First-principles data

PET-OMAD-S (machine-learned potential) gives a sheet of MgZnBrCl3 a mixing energy relative to isostructural MgZnBr4 and MgZnCl4 sheets of -2.145 meV/atom.